{"compound": "tetragonal Fe2Co4CGe2", "space_group": "I4/mmm", "method": "PBEsol", "bulk modulus [GPa]": 260}
{"compound": "tetragonal SrYGa4", "space_group": "I-4m2", "method": "MACE-MPA-0 (machine-learned potential)", "bulk modulus [GPa]": 57}
{"compound": "beta-Co2As2O7", "space_group": "C2/m", "method": "PET-OMat-S (machine-learned potential)", "remark": "doubtful: the cell is unstable against strain in DFT", "bulk modulus [GPa]": 111}
{"compound": "orthorhombic Ga2In3BAsSb5", "space_group": "Pmm2", "method": "PET-OMAD-S (machine-learned potential)", "bulk modulus [GPa]": 51}
{"compound": "GaSi3C3N", "space_group": "Pm", "method": "PET-OMAD-S (machine-learned potential)", "bulk modulus [GPa]": 206}
{"compound": "orthorhombic BaCuGa2", "space_group": "Cmcm", "method": "MACE-MPA-0 (machine-learned potential)", "bulk modulus [GPa]": 39}
{"compound": "GaAl4As2Sb3", "space_group": "Cm", "method": "MACE-MPA-0 (machine-learned potential)", "bulk modulus [GPa]": 58}
{"compound": "BaAgZn2", "space_group": "R3m", "method": "PBEsol", "bulk modulus [GPa]": 43}
{"compound": "trigonal La6Mn2InGaS14", "space_group": "P3", "method": "MACE-MPA-0 (machine-learned potential)", "remark": "not the ground state", "bulk modulus [GPa]": 47}
{"compound": "monoclinic In3BNP3", "space_group": "Cm", "method": "PBEsol", "bulk modulus [GPa]": 94}
{"compound": "orthorhombic Hf2NbZr3GeSi2", "space_group": "Amm2", "method": "PET-MAD-S 1.6 (machine-learned potential)", "bulk modulus [GPa]": 122}
{"compound": "orthorhombic Pd2Au5Zn", "space_group": "Pbam", "method": "PBEsol", "bulk modulus [GPa]": 175}